[PBE0-D3(BJ)/SMD//B3LYP-D4] reaction in water of the H2PO4⁻ anion with the silicon nitride model compound Si(NHSiH3)2(NH2)-NHSiH3 to break the Si–N bond, 1 M etchant, 3 more waters treated explicitly, associative channel (remark: this method missed its lab check): Gibbs energy of the reactant complex relative to the separated reactants (25 °C) = 8.4 kJ/mol, Gibbs energy of the first transition state relative to the separated reactants (Si-O forms, 25 °C) = 36.0 kJ/mol, Gibbs energy of the first intermediate relative to the separated reactants (adduct, 25 °C) = -3.6 kJ/mol, Gibbs energy of the second transition state relative to the separated reactants (H transfer, 25 °C) = 2.5 kJ/mol, Gibbs energy of the second intermediate relative to the separated reactants (adduct, 25 °C) = 7.2 kJ/mol, Gibbs energy of the third transition state relative to the separated reactants (Si-N breaks, 25 °C) = 16.8 kJ/mol